Computed values

r2SCAN meta-GGA predicts that ordered Ta0.75Nb0.25Al3 (space group Im-3m) has a density of 6.367 g/cm³, a mean distance to the nearest neighbour of 2.804 Å, a lattice constant a of 7.940 Å and a mean distance from the Ta site to its 12 nearest neighbours of 2.806 Å.

DFT-LDA gives SrMnSb (space group P4/nmm) (at 4.5 GPa) a volume of 23 Å³ per atom.

N12 gives MnFeGe2 (space group P4/mmm) a volume of 12 Å³ per atom.

DFT (PBEsol) gives Zn5HgSe3Te3 (space group P3m1) (+4.5% shear strain between [11-20] and [1-100]) an energy relative to the unstrained cell of 3.581 meV/atom and a shear stress of 0.975 GPa.

DSH gives MgSbTe2Br (space group C2/m) a theoretical band gap of 1.9 eV.

SevenNet-0 (machine-learned potential) gives FeIrPtGa (space group F-43m) (remark: doubtful: the cell is unstable against strain in DFT) an elastic constant C11 of 151.9 GPa, an elastic constant C12 of 221.3 GPa and an elastic constant C44 of -117.3 GPa.

PET-OMat-S+D3(BJ) (machine-learned potential) predicts that SrPtBr6 (space group R-3m) has an energy of formation of -1.2 eV per atom.

SevenNet-0 (machine-learned potential) predicts that Fe6Pt5Ni (space group Immm) (-1% biaxial strain in the (100) plane) has a volume of 13 Å³ per atom.

HISS predicts that Rh2CoPtAl4 (space group R-3m) (-2% biaxial strain in the (0001) plane) has a density of states within about 0.2 eV of the Fermi level of 0.129 states/eV per atom, a spin polarisation near the Fermi level of 29.78 % and a largest spin moment on one atom of 1.653 μB.

MACE-MPA-0 (machine-learned potential) predicts that Ag5Pt4Ni (space group Pmmm) has an energy of formation of 0.1 eV per atom.

DFT (PBEsol) predicts that TiMoTaC3 (space group C2/c) has a reflectance at 589 nm of 40.82 %, a refractive index at 589 nm of 2.763, an extinction coefficient at 589 nm of 2.125, a refractive index at 193 nm of 1.980 and an extinction coefficient at 193 nm of 2.386.

rev-vdW-DF2 gives AsS3F (space group Pc) (remark: doubtful: it relaxed to a cell whose proportions differ from the given one's by over 8%) an energy of formation of -0.4 eV per atom.